First-principles data

Crystal, Symmetry, Functional, Sb2SSeTe–Bi2SSeTe mixing energy (P21/m endmembers as reference) [meV/atom]
BiSbSSeTe, Pm, HSE06+D3, 3.139
Bi3SbS2Se2Te2, "Pm, #6", HSE06+D3, 9.774